binary-encounter-Bethe (BEB) theory on G0W0 levels//ωB97X-D3(BJ) run on gaseous LaCl3(SMe2), name: trichloro(dimethyl sulfide)lanthanum (remark: not checked against measurements) finished: electron-impact ionization rate constant (Maxwellian EEDF, Te = 2 eV) = 6.7e-16 m³/s, electron-impact ionization rate constant (Maxwellian EEDF, Te = 3 eV) = 5.8e-15 m³/s, electron-impact ionization rate constant (Maxwellian EEDF, Te = 5 eV) = 3.8e-14 m³/s, electron-impact ionization rate constant (Maxwellian EEDF, Te = 10 eV) = 1.9e-13 m³/s
binary-encounter-Bethe (BEB) theory on G0W0 levels//ωB97X-D3(BJ) run on gaseous TaCl4(NC4H8), name: tetrachloro(pyrrolidino)tantalum (remark: not checked against measurements) finished: electron-impact ionization rate constant (Maxwellian EEDF, Te = 2 eV) = 6.4e-16 m³/s, electron-impact ionization rate constant (Maxwellian EEDF, Te = 3 eV) = 5.9e-15 m³/s, electron-impact ionization rate constant (Maxwellian EEDF, Te = 5 eV) = 4.1e-14 m³/s, electron-impact ionization rate constant (Maxwellian EEDF, Te = 10 eV) = 2.2e-13 m³/s
binary-encounter-Bethe (BEB) theory on G0W0 levels//ωB97X-D3(BJ) run on gaseous Ir(hfac), name: (hexafluoroacetylacetonato)iridium (remark: not checked against measurements) finished: electron-impact ionization rate constant (Maxwellian EEDF, Te = 2 eV) = 1.1e-15 m³/s, electron-impact ionization rate constant (Maxwellian EEDF, Te = 3 eV) = 6.6e-15 m³/s, electron-impact ionization rate constant (Maxwellian EEDF, Te = 5 eV) = 3.4e-14 m³/s, electron-impact ionization rate constant (Maxwellian EEDF, Te = 10 eV) = 1.6e-13 m³/s
binary-encounter-Bethe (BEB) theory on G0W0 levels//ωB97X-D3(BJ) run on gaseous GaCl3(PH3), name: trichloro(phosphine)gallium (remark: not checked against measurements) finished: electron-impact ionization rate constant (Maxwellian EEDF, Te = 2 eV) = 3.7e-16 m³/s, electron-impact ionization rate constant (Maxwellian EEDF, Te = 3 eV) = 3.5e-15 m³/s, electron-impact ionization rate constant (Maxwellian EEDF, Te = 5 eV) = 2.4e-14 m³/s, electron-impact ionization rate constant (Maxwellian EEDF, Te = 10 eV) = 1.3e-13 m³/s
binary-encounter-Bethe (BEB) theory on Hartree-Fock orbitals with an ωB97M-V threshold run on gaseous CoClBr, name: bromochlorocobalt (remark: not checked against measurements) finished: electron-impact ionization rate constant (Maxwellian EEDF, Te = 2 eV) = 1.9e-16 m³/s
binary-encounter-Bethe (BEB) theory on G0W0 levels//ωB97X-D3(BJ) run on gaseous WF4Cl, name: chlorotetrafluorotungsten (remark: not checked against measurements) finished: electron-impact ionization rate constant (Maxwellian EEDF, Te = 2 eV) = 1.1e-16 m³/s, electron-impact ionization rate constant (Maxwellian EEDF, Te = 3 eV) = 1.1e-15 m³/s, electron-impact ionization rate constant (Maxwellian EEDF, Te = 5 eV) = 9.1e-15 m³/s, electron-impact ionization rate constant (Maxwellian EEDF, Te = 10 eV) = 6e-14 m³/s
binary-encounter-Bethe (BEB) theory on Hartree-Fock orbitals with an ωB97M-V threshold run on gaseous Hf(NiPr2)(OMe)3, name: (diisopropylamido)trimethoxohafnium (remark: not checked against measurements) finished: electron-impact ionization rate constant (Maxwellian EEDF, Te = 2 eV) = 8.7e-16 m³/s, electron-impact ionization rate constant (Maxwellian EEDF, Te = 3 eV) = 6.1e-15 m³/s, electron-impact ionization rate constant (Maxwellian EEDF, Te = 5 eV) = 4e-14 m³/s, electron-impact ionization rate constant (Maxwellian EEDF, Te = 10 eV) = 2.2e-13 m³/s
binary-encounter-Bethe (BEB) theory on G0W0 levels//ωB97X-D3(BJ) run on gaseous GaMe2(NH3), name: amminedimethylgallium (remark: not checked against measurements) finished: electron-impact ionization rate constant (Maxwellian EEDF, Te = 2 eV) = 1.4e-15 m³/s, electron-impact ionization rate constant (Maxwellian EEDF, Te = 3 eV) = 6.3e-15 m³/s, electron-impact ionization rate constant (Maxwellian EEDF, Te = 5 eV) = 2.8e-14 m³/s, electron-impact ionization rate constant (Maxwellian EEDF, Te = 10 eV) = 1.2e-13 m³/s
binary-encounter-Bethe (BEB) theory on G0W0 levels//ωB97X-D3(BJ) run on gaseous SbHBr2, name: dibromohydridoantimony (remark: not checked against measurements) finished: electron-impact ionization rate constant (Maxwellian EEDF, Te = 2 eV) = 5.3e-16 m³/s, electron-impact ionization rate constant (Maxwellian EEDF, Te = 3 eV) = 4.2e-15 m³/s, electron-impact ionization rate constant (Maxwellian EEDF, Te = 5 eV) = 2.6e-14 m³/s, electron-impact ionization rate constant (Maxwellian EEDF, Te = 10 eV) = 1.2e-13 m³/s
binary-encounter-Bethe (BEB) theory on G0W0 levels//ωB97X-D3(BJ) run on gaseous SbH(iPr)2, name: hydridodiisopropylantimony (remark: not checked against measurements) finished: electron-impact ionization rate constant (Maxwellian EEDF, Te = 2 eV) = 8.7e-16 m³/s, electron-impact ionization rate constant (Maxwellian EEDF, Te = 3 eV) = 6.1e-15 m³/s, electron-impact ionization rate constant (Maxwellian EEDF, Te = 5 eV) = 3.7e-14 m³/s, electron-impact ionization rate constant (Maxwellian EEDF, Te = 10 eV) = 1.8e-13 m³/s
binary-encounter-Bethe (BEB) theory on Hartree-Fock orbitals with an ωB97M-V threshold run on gaseous CoBr2, name: cobalt dibromide (remark: not checked against measurements) finished: electron-impact ionization rate constant (Maxwellian EEDF, Te = 2 eV) = 2.6e-16 m³/s
binary-encounter-Bethe (BEB) theory on G0W0 levels//ωB97X-D3(BJ) run on gaseous Pt(PF3)2, name: bis(trifluorophosphine)platinum (remark: not checked against measurements) finished: electron-impact ionization rate constant (Maxwellian EEDF, Te = 2 eV) = 5.6e-16 m³/s, electron-impact ionization rate constant (Maxwellian EEDF, Te = 3 eV) = 3.9e-15 m³/s, electron-impact ionization rate constant (Maxwellian EEDF, Te = 5 eV) = 2.3e-14 m³/s, electron-impact ionization rate constant (Maxwellian EEDF, Te = 10 eV) = 1.2e-13 m³/s
binary-encounter-Bethe (BEB) theory on G0W0 levels//ωB97X-D3(BJ) run on gaseous MoO2(NH2)(iPr-amd), name: amido(N,N'-diisopropylacetamidinato)dioxomolybdenum (remark: not checked against measurements) finished: electron-impact ionization rate constant (Maxwellian EEDF, Te = 2 eV) = 9e-16 m³/s, electron-impact ionization rate constant (Maxwellian EEDF, Te = 3 eV) = 7.2e-15 m³/s, electron-impact ionization rate constant (Maxwellian EEDF, Te = 5 eV) = 4.7e-14 m³/s, electron-impact ionization rate constant (Maxwellian EEDF, Te = 10 eV) = 2.5e-13 m³/s
binary-encounter-Bethe (BEB) theory on G0W0 levels//ωB97X-D3(BJ) run on gaseous IrCl(PF3), name: chloro(trifluorophosphine)iridium (remark: not checked against measurements) finished: electron-impact ionization rate constant (Maxwellian EEDF, Te = 2 eV) = 4e-16 m³/s, electron-impact ionization rate constant (Maxwellian EEDF, Te = 3 eV) = 3.2e-15 m³/s, electron-impact ionization rate constant (Maxwellian EEDF, Te = 5 eV) = 2.1e-14 m³/s, electron-impact ionization rate constant (Maxwellian EEDF, Te = 10 eV) = 1e-13 m³/s
binary-encounter-Bethe (BEB) theory on G0W0 levels//ωB97X-D3(BJ) run on gaseous ReO3H, name: hydridotrioxorhenium (remark: not checked against measurements) finished: electron-impact ionization rate constant (Maxwellian EEDF, Te = 2 eV) = 6.7e-17 m³/s, electron-impact ionization rate constant (Maxwellian EEDF, Te = 3 eV) = 8.5e-16 m³/s, electron-impact ionization rate constant (Maxwellian EEDF, Te = 5 eV) = 7.6e-15 m³/s, electron-impact ionization rate constant (Maxwellian EEDF, Te = 10 eV) = 4.9e-14 m³/s
binary-encounter-Bethe (BEB) theory on G0W0 levels//ωB97X-D3(BJ) run on gaseous Si(nPr)Cl2, name: dichloro(propyl)silicon (remark: not checked against measurements) finished: electron-impact ionization rate constant (Maxwellian EEDF, Te = 2 eV) = 4.3e-16 m³/s, electron-impact ionization rate constant (Maxwellian EEDF, Te = 3 eV) = 3.7e-15 m³/s, electron-impact ionization rate constant (Maxwellian EEDF, Te = 5 eV) = 2.5e-14 m³/s, electron-impact ionization rate constant (Maxwellian EEDF, Te = 10 eV) = 1.3e-13 m³/s
binary-encounter-Bethe (BEB) theory on G0W0 levels//ωB97X-D3(BJ) run on gaseous NbF4(OiPr), name: tetrafluoro(isopropoxo)niobium (remark: not checked against measurements) finished: electron-impact ionization rate constant (Maxwellian EEDF, Te = 2 eV) = 9.8e-17 m³/s, electron-impact ionization rate constant (Maxwellian EEDF, Te = 3 eV) = 1.3e-15 m³/s, electron-impact ionization rate constant (Maxwellian EEDF, Te = 5 eV) = 1.3e-14 m³/s, electron-impact ionization rate constant (Maxwellian EEDF, Te = 10 eV) = 9e-14 m³/s
binary-encounter-Bethe (BEB) theory on G0W0 levels//ωB97X-D3(BJ) run on gaseous Hguan, name: N,N'-diisopropyl-N'',N''-dimethylguanidine (remark: not checked against measurements) finished: electron-impact ionization rate constant (Maxwellian EEDF, Te = 2 eV) = 9.1e-16 m³/s, electron-impact ionization rate constant (Maxwellian EEDF, Te = 3 eV) = 6.8e-15 m³/s, electron-impact ionization rate constant (Maxwellian EEDF, Te = 5 eV) = 4.3e-14 m³/s, electron-impact ionization rate constant (Maxwellian EEDF, Te = 10 eV) = 2.2e-13 m³/s
binary-encounter-Bethe (BEB) theory on G0W0 levels//ωB97X-D3(BJ) run on gaseous MnCp(CO)2(PF3), name: dicarbonyl(cyclopentadienyl)(trifluorophosphine)manganese (remark: not checked against measurements) finished: electron-impact ionization rate constant (Maxwellian EEDF, Te = 2 eV) = 7.2e-16 m³/s, electron-impact ionization rate constant (Maxwellian EEDF, Te = 3 eV) = 4.9e-15 m³/s, electron-impact ionization rate constant (Maxwellian EEDF, Te = 5 eV) = 3e-14 m³/s, electron-impact ionization rate constant (Maxwellian EEDF, Te = 10 eV) = 1.6e-13 m³/s
binary-encounter-Bethe (BEB) theory on Hartree-Fock orbitals with an ωB97M-V threshold run on gaseous AsMe2(SiMe3), name: dimethyl(trimethylsilyl)arsine (remark: not checked against measurements) finished: electron-impact ionization rate constant (Maxwellian EEDF, Te = 2 eV) = 9e-16 m³/s, electron-impact ionization rate constant (Maxwellian EEDF, Te = 3 eV) = 5.9e-15 m³/s, electron-impact ionization rate constant (Maxwellian EEDF, Te = 5 eV) = 3.4e-14 m³/s, electron-impact ionization rate constant (Maxwellian EEDF, Te = 10 eV) = 1.6e-13 m³/s
binary-encounter-Bethe (BEB) theory on G0W0 levels//ωB97X-D3(BJ) run on gaseous GaH2(OEt), name: ethoxodihydridogallium (remark: not checked against measurements) finished: electron-impact ionization rate constant (Maxwellian EEDF, Te = 2 eV) = 2.1e-16 m³/s, electron-impact ionization rate constant (Maxwellian EEDF, Te = 3 eV) = 1.9e-15 m³/s, electron-impact ionization rate constant (Maxwellian EEDF, Te = 5 eV) = 1.4e-14 m³/s, electron-impact ionization rate constant (Maxwellian EEDF, Te = 10 eV) = 7.5e-14 m³/s
binary-encounter-Bethe (BEB) theory on G0W0 levels//ωB97X-D3(BJ) run on gaseous c-Si5H10, name: cyclopentasilane (remark: not checked against measurements) finished: electron-impact ionization rate constant (Maxwellian EEDF, Te = 2 eV) = 8.5e-16 m³/s, electron-impact ionization rate constant (Maxwellian EEDF, Te = 3 eV) = 6.7e-15 m³/s, electron-impact ionization rate constant (Maxwellian EEDF, Te = 5 eV) = 4.1e-14 m³/s, electron-impact ionization rate constant (Maxwellian EEDF, Te = 10 eV) = 1.9e-13 m³/s
binary-encounter-Bethe (BEB) theory on G0W0 levels//ωB97X-D3(BJ) run on gaseous Al(NH2)2, name: diamidoaluminium (remark: not checked against measurements) finished: electron-impact ionization rate constant (Maxwellian EEDF, Te = 2 eV) = 5.8e-16 m³/s, electron-impact ionization rate constant (Maxwellian EEDF, Te = 3 eV) = 3.5e-15 m³/s, electron-impact ionization rate constant (Maxwellian EEDF, Te = 5 eV) = 1.8e-14 m³/s, electron-impact ionization rate constant (Maxwellian EEDF, Te = 10 eV) = 7.5e-14 m³/s
binary-encounter-Bethe (BEB) theory on G0W0 levels//ωB97X-D3(BJ) run on gaseous Mn(O2CH)2, name: bis(formato)manganese (remark: not checked against measurements) finished: electron-impact ionization rate constant (Maxwellian EEDF, Te = 2 eV) = 1.5e-16 m³/s, electron-impact ionization rate constant (Maxwellian EEDF, Te = 3 eV) = 1.5e-15 m³/s, electron-impact ionization rate constant (Maxwellian EEDF, Te = 5 eV) = 1.2e-14 m³/s, electron-impact ionization rate constant (Maxwellian EEDF, Te = 10 eV) = 7.3e-14 m³/s
binary-encounter-Bethe (BEB) theory on G0W0 levels//ωB97X-D3(BJ) run on gaseous RhMeF2, name: difluoro(methyl)rhodium (remark: not checked against measurements) finished: electron-impact ionization rate constant (Maxwellian EEDF, Te = 2 eV) = 1.5e-16 m³/s, electron-impact ionization rate constant (Maxwellian EEDF, Te = 3 eV) = 1.4e-15 m³/s, electron-impact ionization rate constant (Maxwellian EEDF, Te = 5 eV) = 1.1e-14 m³/s, electron-impact ionization rate constant (Maxwellian EEDF, Te = 10 eV) = 6.4e-14 m³/s
binary-encounter-Bethe (BEB) theory on Hartree-Fock orbitals with an ωB97M-V threshold run on gaseous Y(NMe2)3, name: tris(dimethylamido)yttrium (remark: not checked against measurements) finished: electron-impact ionization rate constant (Maxwellian EEDF, Te = 2 eV) = 1.2e-15 m³/s, electron-impact ionization rate constant (Maxwellian EEDF, Te = 3 eV) = 7.6e-15 m³/s, electron-impact ionization rate constant (Maxwellian EEDF, Te = 5 eV) = 4.2e-14 m³/s, electron-impact ionization rate constant (Maxwellian EEDF, Te = 10 eV) = 2e-13 m³/s
binary-encounter-Bethe (BEB) theory on G0W0 levels//ωB97X-D3(BJ) run on gaseous ZnCl(OPh), name: chloro(phenoxo)zinc (remark: not checked against measurements) finished: electron-impact ionization rate constant (Maxwellian EEDF, Te = 2 eV) = 6.8e-16 m³/s, electron-impact ionization rate constant (Maxwellian EEDF, Te = 3 eV) = 4.9e-15 m³/s, electron-impact ionization rate constant (Maxwellian EEDF, Te = 5 eV) = 2.9e-14 m³/s, electron-impact ionization rate constant (Maxwellian EEDF, Te = 10 eV) = 1.5e-13 m³/s
binary-encounter-Bethe (BEB) theory on G0W0 levels//ωB97X-D3(BJ) run on gaseous GaMe(Me-amd), name: (N,N'-dimethylacetamidinato)(methyl)gallium (remark: not checked against measurements) finished: electron-impact ionization rate constant (Maxwellian EEDF, Te = 2 eV) = 1.4e-15 m³/s, electron-impact ionization rate constant (Maxwellian EEDF, Te = 3 eV) = 7.3e-15 m³/s, electron-impact ionization rate constant (Maxwellian EEDF, Te = 5 eV) = 3.7e-14 m³/s, electron-impact ionization rate constant (Maxwellian EEDF, Te = 10 eV) = 1.7e-13 m³/s
binary-encounter-Bethe (BEB) theory on G0W0 levels//ωB97X-D3(BJ) run on gaseous Hf(NCO)3, name: tris(isocyanato)hafnium (remark: not checked against measurements) finished: electron-impact ionization rate constant (Maxwellian EEDF, Te = 2 eV) = 5.1e-16 m³/s, electron-impact ionization rate constant (Maxwellian EEDF, Te = 3 eV) = 3.5e-15 m³/s, electron-impact ionization rate constant (Maxwellian EEDF, Te = 5 eV) = 2.1e-14 m³/s, electron-impact ionization rate constant (Maxwellian EEDF, Te = 10 eV) = 1.1e-13 m³/s
binary-encounter-Bethe (BEB) theory on G0W0 levels//ωB97X-D3(BJ) run on gaseous GeMeF2, name: difluoro(methyl)germanium (remark: not checked against measurements) finished: electron-impact ionization rate constant (Maxwellian EEDF, Te = 2 eV) = 1e-16 m³/s, electron-impact ionization rate constant (Maxwellian EEDF, Te = 3 eV) = 9.6e-16 m³/s, electron-impact ionization rate constant (Maxwellian EEDF, Te = 5 eV) = 7.5e-15 m³/s, electron-impact ionization rate constant (Maxwellian EEDF, Te = 10 eV) = 4.6e-14 m³/s
binary-encounter-Bethe (BEB) theory on G0W0 levels//ωB97X-D3(BJ) run on gaseous MgEt(NH2), name: amido(ethyl)magnesium (remark: not checked against measurements) finished: electron-impact ionization rate constant (Maxwellian EEDF, Te = 2 eV) = 5.9e-16 m³/s, electron-impact ionization rate constant (Maxwellian EEDF, Te = 3 eV) = 4e-15 m³/s, electron-impact ionization rate constant (Maxwellian EEDF, Te = 5 eV) = 2.2e-14 m³/s, electron-impact ionization rate constant (Maxwellian EEDF, Te = 10 eV) = 1e-13 m³/s
binary-encounter-Bethe (BEB) theory on G0W0 levels//ωB97X-D3(BJ) run on gaseous ZnMe2(PMe3), name: dimethyl(trimethylphosphine)zinc (remark: not checked against measurements) finished: electron-impact ionization rate constant (Maxwellian EEDF, Te = 2 eV) = 7.8e-16 m³/s, electron-impact ionization rate constant (Maxwellian EEDF, Te = 3 eV) = 5.4e-15 m³/s, electron-impact ionization rate constant (Maxwellian EEDF, Te = 5 eV) = 3.2e-14 m³/s, electron-impact ionization rate constant (Maxwellian EEDF, Te = 10 eV) = 1.6e-13 m³/s